First-principles data

compound & space group & system & theory & result \\
\hline
Ag3SiP7 & P21/m & holes & HSE06 + SOC & S at carrier concentration 1e+18 cm⁻³ and T = 300 K 498 μV K⁻¹; S at carrier concentration 1e+19 cm⁻³ and T = 300 K 302 μV K⁻¹; S at carrier concentration 1e+20 cm⁻³ and T = 300 K 126 μV K⁻¹; S at carrier concentration 1e+21 cm⁻³ and T = 300 K 41 μV K⁻¹ \\
Be1 Cs2 F4 & Pnma, no. 62 & - & r²SCAN & rms vibrational amplitude of Cs in the a direction at 298 K 0.142 Å; r.m.s. amplitude of vibration of cesium parallel to the b axis at 298 K 0.140 Å; rms displacement of Cs along c at 298 K 0.141 Å; rms vibrational amplitude of Be in the a direction at 298 K 0.127 Å; r.m.s. amplitude of vibration of beryllium parallel to the b axis at 298 K 0.125 Å; rms displacement of Be along c at 298 K 0.125 Å \\
Ba2Y3Si2O8F5 & Pba2 & - & r²SCAN & wavenumber ν̃ of the most intense IR line 896 cm^-1; band strength A of the most intense IR absorption 1288 km/mol; total infrared absorption intensity 11225 km/mol; wavenumber of the highest-lying longitudinal polar phonon 1015 cm^-1 \\
Li3AlN2 & Ia-3 & - & r²SCAN & static dielectric constant 9.0 \\